Computed values

Within HSE06 on r²SCAN geometries, an O atom (bonded to 1 In, 1 Ga and 2 Zn; to 2 In, 1 Ga and 1 Zn without the defect; 3.69 Å from the defect) at an O vacancy (charge +2; the missing O was bonded to 3 In; nearest metals In at 2.1 Å, In at 2.2 Å, In at 2.2 Å, Zn at 3.0 Å and In at 3.2 Å) in amorphous InGaZnO4 (remark: such values missed their lab check; a learned potential made the glass) is found to have a ¹⁷O NMR quadrupolar coupling parameter C_Q of -4.23 MHz.

Within HSE06 on r²SCAN geometries, an O atom (bonded to 4 In; 3.27 Å from the defect) at interstitial H (charge -1; as a hydroxyl; nearest metals Ga at 2.5 Å, In at 2.6 Å, In at 2.8 Å, In at 2.9 Å and In at 3.0 Å) in amorphous oxide of In and Ga in the atomic ratio 1:1 (remark: such values missed their lab check; a learned potential made the glass; metals trap two of the electrons, and in HSE06 such forms are almost never as stable as charge +1; includes a lasting rearrangement of the glass) is found to have a ¹⁷O NMR quadrupolar coupling parameter C_Q of 2.36 MHz.

Within r²SCAN, an O atom (bonded to 3 Ga at 1.82 to 2.16 Å) in amorphous In-Ga-Zn oxide (In:Ga:Zn = 1:4:1) (defect-free, quenched sample 2) (remark: such values missed their lab check; a learned potential made the glass) is found to have a ¹⁷O NMR quadrupolar coupling parameter C_Q of 7.00 MHz and a quadrupolar asymmetry parameter η_Q of 0.51.

An O atom (bonded to 2 In and 1 Ga; 2.93 Å from the defect) at an O vacancy (charge 0; the missing O was bonded to 3 In and 1 Ga; nearest metals Ga at 1.5 Å, In at 1.8 Å, In at 2.3 Å, In at 2.8 Å and In at 3.8 Å) in amorphous In-Ga-Zn-O (In:Ga:Zn = 4:1:1) was studied in r²SCAN (remark: such values missed their lab check; a learned potential made the glass), where its ¹⁷O NMR quadrupolar coupling parameter C_Q equals 5.32 MHz and its quadrupolar asymmetry parameter η_Q equals 0.55.

Within r²SCAN, an O atom (bonded to 2 Ga and 1 Zn; to 3 Ga and 1 Zn without the defect; 2.90 Å from the defect) at interstitial H (charge -1; as a hydroxyl; nearest metals Zn at 2.2 Å, Ga at 2.5 Å, Ga at 2.7 Å, In at 2.8 Å and Ga at 3.0 Å) in amorphous In-Ga-Zn oxide (In:Ga:Zn = 1:3:2) (remark: such values missed their lab check; a learned potential made the glass; it may ionize in a larger cell; metals trap two of the electrons, and in HSE06 such forms are almost never as stable as charge +1; includes a lasting rearrangement of the glass; the sign means little, as η is near 1) is found to have a ¹⁷O NMR quadrupolar coupling parameter C_Q of 4.09 MHz and a quadrupolar asymmetry parameter η_Q of 0.95.